Compound & Case & Functional & Remark & Substitutional energy with respect to bulk zirconium and bulk ruthenium [eV] \\
\hline
Zr at an Ru site in a-Ru$_{72}$B$_{28}$ & mean value over the sites sampled & DFT (r2SCAN) & not checked against measurements; a learned potential made the glass & -1.11 \\